Computed values

## CaSi (calcium monosilicide) (space group Cmcm, orthorhombic), exactly stoichiometric
RPBE + transition-state theory with r²SCAN vibrations results
remark: the same calculation in r2SCAN missed its lab check on diffusion in compounds; a lower path may exist
diffusion activation energy Q of Ca along [010] for net transport, not tracer diffusion, at 300 °C: 2.37 eV
lg D of Ca parallel to b at 100 °C, mass-transport diffusivity rather than tracer diffusivity, D in cm² s⁻¹: -32.6
lg D of Ca parallel to b at 300 °C, mass-transport diffusivity rather than tracer diffusivity, D in cm² s⁻¹: -21.4
lg D of Ca parallel to b at 400 °C, mass-transport diffusivity rather than tracer diffusivity, D in cm² s⁻¹: -18.3